We ran RPBE on Rh2Si in Pnma and found that its spin moment of Rh is 0.00 μB.